Formula & Space group & Method & Volume [Å³ per atom] \\
\hline
ZnCuYGe₂ & #107 & DFT (PBEsol) & 17 \\